DFT results

HSE06+D3 predicts that zinc indium selenide (space group P-3m1) has a net spin moment of 0.0 μ_B/atom.
r2SCAN+rVV10 gives Bi2Ge2Se5 (space group P-3m1) a net spin moment of 0.0 μ_B/atom.
DFT (r2SCAN) predicts that LaIr2Zn4 (space group I4/mmm) has a net spin moment of 0.0 μ_B/atom.
r2SCAN+rVV10 predicts that Pr3CuN3 (space group P4/mmm) (remark: 4f moments left out) has a net spin moment of 0.0 μ_B/atom.
r2SCAN+rVV10 gives Bi2AlSe4Br (space group C2/m) a net spin moment of 0.0 μ_B/atom.
r2SCAN+rVV10 predicts that Cd4KAs3 (space group R-3m) has a net spin moment of 0.0 μ_B/atom.
r2SCANh gives pyroxene-type GaBiO3 a net spin moment of 0.0 μ_B/atom.
r2SCAN+rVV10 predicts that Bi3CsSe5 (space group Pnma) has a net spin moment of 0.0 μ_B/atom.